[DFT-r2SCAN] Sr7LaTi2V6O24 (#166) (remark: the magnetic order is undecided): net magnetic moment μ = 0.17 μB per atom
[DFT-r2SCAN] Zr2Re3Zn(0001) (#166): surface energy per unit area = 2.30 J/m2